Calculated properties

* rhombohedral Rh2RuAl4 [R3m, rhombohedral], under biaxial strain of +2% in the (0001) plane: PET-OMat-S (machine-learned potential) average volume per atom 15 Å3/atom
* tetragonal Ca4Ti3O10 [I4/mmm, tetragonal]: PBEsol conduction-band effective mass 0.56 mₑ
* beta-Co, -3% strain applied along the [001] axis: PBEsol calculated electronic band gap 0.0 eV; vs lab value: unstrained Co (A1, Fm-3m): band gap = 0 eV (metallic, no gap)
* orthorhombic LiAgInTaTe4 [P222, orthorhombic]: r²SCAN average volume per atom 34 Å3/atom
* hexagonal ScPd2Sb [P6_3/mmc, hexagonal]: PBEsol+SOC DOS within ~0.4 eV of E_F 0.555 states/eV per atom, relative energy vs. the Fm-3m polymorph 20.25 meV/atom
* rhombohedral Nb2GaAl3 [R-3m, rhombohedral]: PET-MAD-S 1.6 (machine-learned potential) lowest optical phonon frequency at Γ (imaginary shown as negative) 104.6 cm⁻¹
* LuFeNS [P4/mmm]: PBEsol (remark: not the ground state) magnetization M 0.8 μ_B/atom
* monoclinic Ba2AlSnP [P2_1/m, monoclinic]: r²SCAN bulk modulus 31 GPa